Computed values

Rb3TaTe4 [I-43m] was studied in SCAN, where its electron effective mass m* equals 0.82 m0.
Within mBEEF, CClN [Pmmn, orthorhombic] (under an applied pressure of 4.5 GPa) is found to have an electron effective mass m* of 0.82 m0.
Pb4SSe2Te [C2/m, monoclinic] (biaxial ε∥ = +1.5%, (001) plane) was studied in GGA-PBEsol (remark: doubtful), where its electron effective mass m* equals 0.12 m0.
Within GGA-PBEsol, NaLiNb2Se4 [P-3m1, trigonal] is found to have an electron effective mass m* of 0.52 m0.
Within rev-vdW-DF2, WMo2Se6 [P-6m2, hexagonal] is found to have an electron effective mass m* of 0.57 m0.
Within PBEsol+D3, Ga2B4As3Sb3 [P3m1] (remark: doubtful: the gap is so narrow that the bands may be inverted) is found to have an electron effective mass m* of 0.15 m0.
2H-tungsten(IV) sulfide [P63/mmc, hexagonal] (under +2.4% shear between [11-20] and [1-100]) was studied in r2SCAN+rVV10 (remark: doubtful), where its electron effective mass m* equals 0.53 m0.
Within GGA-PBEsol, MnTiF6 (manganese fluorotitanate) [P-1, triclinic] (-3% (010) biaxial strain, out-of-plane dimension fixed) (remark: doubtful) is found to have an electron effective mass m* of 3.28 m0.
C6Cl4S4 [P21/c] (-1.2% uniaxial strain along [001]) was studied in HSE06+D3(BJ), where its electron effective mass m* equals 1.34 m0.
O2ClF [Cc, monoclinic] was studied in TASK (remark: doubtful), where its electron effective mass m* equals 4.88 m0.
hexagonal diamond elemental silicon [P63/mmc, hexagonal] (under +2.25% shear between [11-20] and [0001]) was studied in HSE06 (remark: doubtful), where its electron effective mass m* equals 0.27 m0. As measured, unstrained Si (phase not stated) has an electron mass of 0.19 m_e (smallest effective mass).
Within HSE06, Al2SSe2 [I41md] (at 2 GPa) is found to have an electron effective mass m* of 0.38 m0.
Within r²SCAN, ordered Hg0.25Zn0.75S [P3m1, trigonal] (biaxial ε∥ = +2%, (0001) plane) is found to have an electron effective mass m* of 0.16 m0.
In2O3 (diindium trioxide) [Cmc21, orthorhombic] (biaxial ε∥ = +1.5%, (001) plane) was studied in HSE06, where its electron effective mass m* equals 0.30 m0. In experiments on unstrained In2O3 (cubic, Ia-3), the electron mass is 0.3 m_e.
Within r²SCAN, NaSbV4O12 [P-1, triclinic] (+3% (001) biaxial strain, out-of-plane dimension fixed) is found to have an electron effective mass m* of 3.15 m0.
Within r²SCAN, NaB6C [Amm2, orthorhombic] (+3% (001) biaxial strain, out-of-plane dimension fixed) is found to have an electron effective mass m* of 0.35 m0.